First-principles data

## perovskite SrTiO3/SrHfO3 (110) superlattice, 1 and 3 cation planes in turn, stress-free, space group P21, pseudocubic axes a ≤ b
PBEsol on r2SCAN+rVV10 geometries results
remark: this method missed its lab check
optical permittivity along a: 4.75
optical permittivity along b: 4.75
optical permittivity along c: 4.60

## amorphous gallium zinc oxide with an atomic Ga:Zn ratio of 5:1, O atom (bonded to 2 Ga and 1 Zn at 1.81 to 2.27 Å), defect-free, quenched sample 6
r2SCAN with semicore states results
remark: such values missed their lab check; a learned potential made the glass; the sign means little, as η is near 1
quadrupole coupling C_Q of ¹⁷O: -3.72 MHz

## lone scandium adatom on suspended monolayer 1H-WSe2 with one W and three of its coordinating Se atoms missing, cut from the upper surface
HSE06+rVV10 on r2SCAN+rVV10 geometries results
remark: not checked against measurements; leaving the opening costs more
barrier to pass through the sheet from where it lands (from above): 0.35 eV
barrier to pass through the sheet from where it lands (from below): 0.01 eV

## TaC (space group Fm-3m), freestanding 0.89 nm (100) film, 4 atomic layers
RPBE on rescaled r2SCAN geometries results
remark: not checked against measurements
excess energy over the bulk crystal (0 K): 0.214 eV/atom
excess energy per nominal surface area (0 K): 1.35 J/m²

## extra Pb atom in organosilicate glass (SiCOH) with CH2 as a quarter of its bridges, charge +2, Fermi level at mid-gap, mean over cells' lowest sites
PBEsol on r2SCAN geometries results
remark: not checked against measurements; the glass is a bond-switching model
solution energy (against bulk Pb): 3.45 eV
solution energy (against a free Pb atom): 0.10 eV

## CH3I* → CH3* + I* on Pt(111)
RPBE//rev-vdW-DF2 results
remark: not checked against measurements
reaction energy (each species adsorbed separately): -1.01 eV

## Si4O5N2 film on the Si(001) substrate, Si atom (bonded to 1 H at 1.58 Å, 1 O at 1.66 Å, 1 F at 1.70 Å and 2 Si at 2.34 to 2.39 Å; bonded to the added F; 0.9 Å into the Si from the interface) at a regular Si-Si bond with added F (charge -1; 1.0 Å into the Si from the interface) in a stack
r2SCAN ΔSCF on HSE06 geometries results
remark: atoms' shifts narrowly missed their lab check; one small model of the interface; atoms move off their sites; a bond of the stack has broken; the frozen core made Si's shifts 12% too large in test molecules
core-level Si 2p binding-energy shift (relative to the same atom without the defect): -0.63 eV

## β-Si3N4 (0001) surface with NH2 and NH densities of 6.0 and 6.0 nm⁻², respectively, reaction N-SiHCl2* + NH2 → N-SiHCl(NH2)* + Cl (ligand's substitution by a radical; following N-H* + SiHCl3 → N-SiHCl2* + HCl; the grafted Si is bonded to one NH of the surface), 1.50 nm² cell
HSE06-D3(BJ)//r2SCAN+rVV10 results
remark: not checked against measurements; an electron probably moves on adsorption; its electronic state is in doubt; the surface has already gained unpaired spins
adsorption energy before reaction (negative if bound): -0.44 eV

## the gas-phase protolysis TaHCl4 + H2 → TaH2Cl3 + HCl
PW6B95-D3(BJ)//ωB97X-D3(BJ) results
remark: the same calculation in ωB97M-V missed its lab check on transition metals' reaction enthalpies
reaction enthalpy at 298 K: 137.3 kJ/mol

## an extra Ga atom in amorphous Ta2O5, charge +1, mean over cells' lowest sites
DFT-r2SCAN results
remark: this method missed its lab check; a learned potential made the glass
distance from Ga to its nearest atom: 2.02 Å

## CH3C(CH2)NH2* on NiSi(010) (Ni/Si termination, cell with b < a < c)
RPBE//rev-vdW-DF2 results
remark: the same calculation in rev-vdW-DF2 missed its lab check
adsorption energy (negative if bound): -1.21 eV
formation energy (against CH4(g), NH3(g) and H2(g)): 2.44 eV

## m-HfO2, Ca incorporated on the Hf sublattice next to Nb incorporated on the Hf sublattice, charge 0, spin 1/2, about C1 symmetry, nucleus: O with 3 Hf at 2.04 to 2.16 Å, 2.61 Å from the atom with the most spin
DD-PBE0 on HSE06 geometries results
remark: this charge is never the stable one
isotropic ¹⁷O hyperfine coupling a: -15.2 MHz
axial ¹⁷O hyperfine coupling b (A∥ = a + 2b): -16.3 MHz
quadrupole coupling eQVzz/h of ¹⁷O: -1.67 MHz
net spin on the atom (in its Voronoi cell): 0.095 electrons